Calculated properties

## CaMgN12 in F222
r2SCAN results
remark: doubtful: the cell and its end members may not have kept one structure
mixing energy relative to CaN6 and MgN6 in the Fddd structure: 22.93 meV per atom